{"formula": "alpha-quartz SiO2", "sg": "P3221", "case": "interstitial B, charge +2, spin 1/2, about C1 symmetry, nucleus: O with 1 B at 1.52 Å and 2 Si at 1.70 to 1.75 Å, 1.52 Å from the atom with the most spin", "xc": "PBEsol on HSE06 geometries", "remark": "this charge is never the stable one", "¹⁷O hyperfine coupling (Axx + Ayy + Azz)/3 [MHz]": -45.9, "anisotropic part b of the ¹⁷O hyperfine interaction (A∥ = a_iso + 2b) [MHz]": -7.74, "¹⁷O nuclear quadrupole coupling e²Qq/h [MHz]": 6.18, "net spin within the atom's Voronoi cell [electrons]": 0.054}